monoclinic PtPoO4 in C2/c by r2SCAN+rVV10 → enthalpy of formation -0.91 eV/atom
NaHf2N3 in Cmc21 by r2SCAN → magnetic moment per atom 0.00 μB per atom
Na3Mg2Cd4P5 in P3m1 by r2SCAN → calculated density 3.86 g/cm^3, decomposition energy (negative if stable) 49 meV per atom, atomization energy per atom 2.45 eV/atom
tetragonal LiTlZn2O4 in I-42m by r2SCAN → calculated density 6.66 g/cm^3, atomization energy per atom 3.68 eV/atom